{"formula": "SiO2", "sg": "P41212", "case": "α-cristobalite structure, in tension along [110], other stresses relaxed", "xc": "r2SCAN meta-GGA", "remark": "the structure may change to another form before the highest stress; past the first instability in r2SCAN", "ε_trans along [001] at ε_axial = +52.5% [%]": -5.6, "ε_trans along [001] at ε_axial = +53.8% [%]": -4.7}